First-principles data

formula; system; functional; remark; interaction potential at an internuclear distance of 1.1 Å [eV]; interaction potential at an internuclear distance of 1.2 Å [eV]; interaction potential at an internuclear distance of 1.3 Å [eV]; interaction potential at an internuclear distance of 1.4 Å [eV]; interaction potential at an internuclear distance of 1.5 Å [eV]; interaction potential at an internuclear distance of 1.6 Å [eV]
single gas-phase pair of neutral Cl and Ge atoms; lowest electronic state found, relative to the separated-atom limit; scalar-relativistic LDA; not checked against measurements; 54.75; 34.19; 20.22; 10.87; 4.721; 0.743